| Crystal | Case | Functional | Remark | Polymorph energy of the bulk from which the slab was cut, measured from the monoclinic (P21/c) bulk [meV per cation] |
|---|---|---|---|---|
| freestanding HfO2 membrane with (101) faces and 8 cation layers, derived from the polar oIII polymorph (Pca2_1) | polar direction c, surface excess of 3 O per 36 Å² on each side, as peroxo species | PBEsol on r2SCAN+rVV10 geometries | not checked against measurements | 60.0 |